At the r2SCAN+rVV10 level, the (100) surface of Sb5Se8 [F-43m] shows a surface formation energy of 0.21 J m-2.
According to r2SCAN+rVV10, the (11-1) surface of RhSnS [P21/c] (remark: may be polar) has a surface formation energy of 1.38 J m-2.
According to r2SCAN+rVV10, monoclinic Y₂RhGa₃ (112̄) [Cm] has a surface formation energy of 1.41 J m-2.
According to r²SCAN, orthorhombic Rh₃B (010) [Cmcm] has a surface formation energy of 2.05 J m-2.
According to r2SCAN+rVV10, rhombohedral LaBi₃Te₆ (0001) [R3m] has a surface formation energy of 0.16 J m-2.
According to r2SCAN+rVV10, rhombohedral Pd₂₀Sb₇ (21̄1̄3) [R3̄] has a surface formation energy of 1.56 J m-2.
At the r²SCAN level, NaGaGe₂O₆ pyroxene (100) shows a surface formation energy of 0.94 J m-2.
At the r²SCAN level, the (201) surface of Ac7Rh5 [C2/m] shows a surface formation energy of 0.72 J m-2.